PBEsol on rescaled r²SCAN geometries gives cleavage along a (100) plane decorated with O interstitials in titanium nitride (TiN) in Fm3̄m (O sheet, 2.79 per nm² or 1 per 4 primitive cells of the plane, charge-balanced cell, separation between atomic planes 2.12 Å apart, outermost atoms Ti and N on either side) (remark: not checked against measurements) a segregation energy per O atom from the bulk to the relaxed fracture surface (negative for an embrittler) of -4.69 eV, a relative change in relaxed W_sep vs. the pure crystal of -71.3 % and an energy per unit cross-sectional area to cleave into two relaxed surfaces of 0.854 J/m².